| crystal | symmetry | case | method | remark | isotropic ⁷³Ge hyperfine constant [MHz] | uniaxial part (A∥ − A_iso)/2 of the Ge-73 hyperfine tensor [MHz] |
|---|---|---|---|---|---|---|
| zinc-blende SiGe | F-43m | B on Ge's site next to a vacancy of Si, an ordered alloy, charge -1, spin 1, about C3v symmetry, nucleus: Ge with 4 Si at 2.40 to 2.42 Å, 4.09 Å from the atom with the most spin, mean of 6 alike | HSE06 | the ground state is unsure; the isotropic part lacks core polarization | -5.13 | -0.94 |
| Ge-I | - | defect pair of a lattice vacancy and a lattice vacancy (VGe–VGe), at the measured lattice, charge -1, spin 1/2, about Cs symmetry, nucleus: Ge with 3 Ge at 2.47 to 2.49 Å, 4.39 Å from the atom with the most spin | PBEsol on HSE06 geometries | this charge is never the stable one; another electronic state than HSE06's; may be spin-contaminated; the isotropic part lacks core polarization | 2.94 | 0.16 |